Calculated properties

- Mn9Fe4O24 in Cm: r2SCAN+U mean Bader basin volume (Mn) 6.8 Å³, mean Bader basin volume (Fe) 8.1 Å³, mean Bader basin volume (O) 13.2 Å³